GGA-PBEsol run on Hf4GaN2 in Cmcm, (130) surface finished: surface energy = 1.9 J/m2
HSE06 with spin-orbit coupling where it matters, at 300 K run on monoclinic Ca3Al2P4 in #15, carriers: electrons finished: density-of-states mass of the electrons in HSE06 = 1.01 mₑ
r²SCAN run on rhombohedral Fe8Ir in #148 finished: magnetic moment = 2.5 μB/atom
r²SCAN+rVV10 run on Pt, (110) face finished: work function = 5.5 eV [observed: work function = 5.5 eV (single crystal, (110) face)]
r²SCAN run on tetragonal Fe5Ni3 in #123 finished: formation energy = -0.1 eV/atom
r²SCAN run on cubic Ba6HfO8 in #225 finished: magnetic moment = 0.0 μB/atom
r²SCAN run on orthorhombic Y4NiGa3 in #25 finished: bulk modulus = 72 GPa
RPBE run on CrFe3As4 in Pm, (101) surface finished: adsorption energy of CO by RPBE = -1.03 eV
r²SCAN run on hexagonal Nb2Co3Ga in #194, (0001) face finished: adsorption energy of COOH by r2SCAN = -1.86 eV
the study of a defect (r²SCAN, against HSE06's band edges) run on MgHgSi2As4 in I-4, Li on Mg's site finished: defect's formation energy in mid-gap, under the growth that favours it = 0.26 eV, defect's formation energy in mid-gap on its cheapest site, under the growth that favours it = 0.26 eV
r²SCAN run on cubic Co3Ru in #225 finished: bulk modulus = 221 GPa
r²SCAN+U run on tetragonal SrNi2V2O8 in #110 finished: density = 4.67 g/cm³, energy above competing phases = -8 meV/atom
r²SCAN run on tetragonal FeIr3 in #139 finished: size of the spin polarisation at Fermi level = 1 %
r²SCAN run on monoclinic Ir32PdIn15B32 in #12, (11-1) face finished: surface energy = 1.5 J/m2
r²SCAN+rVV10, against HSE06's band edges run on cubic Mg3ZnTe4 in #215, Sn_Te finished: defect's donor level, below the conduction-band bottom = 1.96 eV, defect's acceptor level, above the valence-band top = 1.77 eV, defect's deepest level, from the nearer band edge = 1.05 eV
r²SCAN run on Pd2As in Cmc21 finished: density = 10.18 g/cm³, energy above competing phases = 1 meV/atom, cohesive energy = 4.06 eV/atom, states at Fermi level = 0.28 per eV per atom [observed: Pd2As (palladoarsenide, P2/m): density = 10.42 g/cm³ (calculated from X-ray cell)]
HSE06 run on AlVO3 in R-3 finished: electronic permittivity = 4.17, lowest optical vibration at Γ = 248 cm⁻¹, highest vibration at Γ, with the longitudinal shift = 821 cm⁻¹
r²SCAN run on Ce3Mn4Si4 in Immm (remark: the magnetic order is undecided) finished: largest atomic moment = 3.61 μB, magnetisation = 0.05 T, size of the spin polarisation at Fermi level = 17 %
r²SCAN run on orthorhombic Sc4Si2N in #55 finished: magnetic moment = 0.1 μB/atom
r²SCAN run on Zr5Ge2 in C2/c finished: mean energy of a set of vacancies = 1.95 eV
r²SCAN+rVV10 run on chalcopyrite CuAlTe2 finished: electron effective mass = 0.42 m_e
r²SCAN run on orthorhombic Ca5Al2Sb6 in #55 finished: density = 4.29 g/cm³, energy above competing phases = -18 meV/atom, cohesive energy = 3.48 eV/atom [observed: density = 4.31 g/cm³ (theoretical density from unit cell)]
r²SCAN+rVV10 run on PtIn31Te16Se32 in Cm finished: bulk modulus = 18 GPa
r²SCAN run on rhombohedral Ce2NBr in #166 finished: magnetic moment = 0.0 μB/atom